First-principles data

| crystal | space group | theory | ΔEf [eV per atom] |
|---|---|---|---|
| MnB₄ | #229 | DFT-r2SCAN | 0.6 |